LuIrSn [P-62m]
functional: DFT (r2SCAN)
a: 7.471 Å
lattice parameter c: 3.759 Å
crystallographic density D_x: 13.32 g/cc
mean nearest-neighbour (NN) spacing: 2.816 Å
min. internuclear distance: 2.733 Å
measured: a = 7.45, c = 3.75 Å (Fe2P type)

Hf6GaBi2 [P-62m, No. 189]
functional: DFT (r2SCAN)
a: 7.594 Å
lattice parameter c: 3.954 Å
crystallographic density D_x: 13.11 g/cc
mean nearest-neighbour (NN) spacing: 2.836 Å
min. internuclear distance: 2.674 Å

Fe5Ni4 [I4/mmm, No. 139]
functional: DFT (r2SCAN)
a: 7.494 Å
lattice parameter c: 3.628 Å

ordered Hf3.5Zr0.5N3 [Pm, No. 6]
functional: DFT (r2SCAN)
a: 5.503 Å
b-axis lattice constant: 3.210 Å
lattice parameter c: 10.55 Å